interstitial H at the coincidence interface of C54 TiSi2(001) with bcc Ta(110), most stable site, one solute atom per 1.18 nm², matched at 6:15 surface cells, rotated by 10.7°, Ta strained by 1.6% and 0.2%, with a the shortest axis and c the longest; DFT (r2SCAN) (remark: an idealized interface, with no sites tried inside the Ta); d_min(H-Ta) at the H solute 1.92 Å; Q_Bader(H solute) -0.71 e; H solute Voronoi volume 10.5 Å3